DFT results

Compound	Symmetry	Case	Functional	Remark	Result
Y2Au2Si3	#11	-	DFT (r2SCAN)	-	mean density of states in a window of roughly ±0.4 eV centred on E_F 0.268 states/eV per atom
V3Al	Pm-3n	-	HISS+SOC	doubtful: the run may have ended in a false, metastable or unconverged electronic or spin state	mean density of states in a window of roughly ±0.4 eV centred on E_F 0.826 states/eV per atom
Ir3B2	#43	neutral V_Ir defect (site 2 of 2), 30 atoms per supercell	DFT (r2SCAN)	-	mean density of states in a window of roughly ±0.4 eV centred on E_F 0.521 states/eV per atom
MgCoZn12	#12	-	DFT (r2SCAN)	-	mean density of states in a window of roughly ±0.4 eV centred on E_F 0.249 states/eV per atom
ditantalum nitride	#162	-	SOGGA	-	mean density of states in a window of roughly ±0.4 eV centred on E_F 0.363 states/eV per atom
SnPt4Se10	#164	-	HISS	-	mean density of states in a window of roughly ±0.4 eV centred on E_F 0.050 states/eV per atom
Ir2Ni	#139	Au_Ni defect, 1 out of 9	DFT (LDA)	-	mean density of states in a window of roughly ±0.4 eV centred on E_F 1.277 states/eV per atom
A15 V3Ir	-	-	MS-B86bl	-	mean density of states in a window of roughly ±0.4 eV centred on E_F 0.734 states/eV per atom
AlB2-type molybdenum diboride	-	N_B defect, 1 out of 16	BEEF-vdW	-	mean density of states in a window of roughly ±0.4 eV centred on E_F 0.450 states/eV per atom
Y5PdAl4	#123	neutral V_Y defect (site 1 of 3), 40 atoms per supercell	r2SCAN-L	-	mean density of states in a window of roughly ±0.4 eV centred on E_F 0.569 states/eV per atom
Nb3Si2	#127	Fe_Nb defect (4-fold site), dopant: Fe, 16.7%	AM05	-	mean density of states in a window of roughly ±0.4 eV centred on E_F 0.643 states/eV per atom; spin polarisation of the electronic states near the Fermi level -13.46 %; cell spin magnetic moment 1.925 μ_B; highest spin moment of any atom 1.981 μ_B
Ti2GaN	P63/mmc	Si substituting for Ga, 1 in 8	DFT (r2SCAN)	-	mean density of states in a window of roughly ±0.4 eV centred on E_F 0.415 states/eV per atom
PtCuZn3	C2/c	Au substituting for Cu, 1 in 6	vdW-DF2	-	mean density of states in a window of roughly ±0.4 eV centred on E_F 0.287 states/eV per atom
Cr4FeIr4	#44	-	mBEEF	-	mean density of states in a window of roughly ±0.4 eV centred on E_F 1.177 states/eV per atom
Nb2Mn3Rh	#194	-	MS-B86bl	-	mean density of states in a window of roughly ±0.4 eV centred on E_F 1.025 states/eV per atom
TiMoCoAl	#216	-	optB86b-vdW	-	mean density of states in a window of roughly ±0.4 eV centred on E_F 1.203 states/eV per atom; spin polarisation of the electronic states near the Fermi level -1.78 %; highest spin moment of any atom 1.273 μ_B
Y8GeAs4S3	R-3m	neutral As-on-S antisite, 32-atom cell	hybrid DFT (HSE06)	-	mean density of states in a window of roughly ±0.4 eV centred on E_F 0.170 states/eV per atom
NaLiRu2O6	#5	-	TPSS	-	mean density of states in a window of roughly ±0.4 eV centred on E_F 0.477 states/eV per atom
bismuth oxytelluride	#139	H_O defect, dopant: H, 25%	DFT (r2SCAN)	doubtful: the average over energy may be far from the value at the Fermi level itself, and can even change the other way	mean density of states in a window of roughly ±0.4 eV centred on E_F 0.326 states/eV per atom
Ni4Al	#12	-	r2SCAN-L	-	mean density of states in a window of roughly ±0.4 eV centred on E_F 1.308 states/eV per atom
Ni2AuSn4	R-3m	Mo substituting for Au, 1 in 4	DFT (r2SCAN)	-	mean density of states in a window of roughly ±0.4 eV centred on E_F 0.400 states/eV per atom
Ru7Ni3	#187	Co_Ru defect (site 2 of 4), dopant: Co, 14.3%	TASK	-	mean density of states in a window of roughly ±0.4 eV centred on E_F 1.067 states/eV per atom; spin polarisation of the electronic states near the Fermi level -26.68 %; cell spin magnetic moment 4.633 μ_B; highest spin moment of any atom 1.909 μ_B
Mo3SnS6Se2	#156	As_S defect (site 2 of 6), 1 out of 18	MS-B86bl	-	mean density of states in a window of roughly ±0.4 eV centred on E_F 0.140 states/eV per atom
Ti3W3Al2C4	#156	neutral V_W defect (site 2 of 3), 48 atoms per supercell	hybrid DFT (HSE06)	-	mean density of states in a window of roughly ±0.4 eV centred on E_F 0.322 states/eV per atom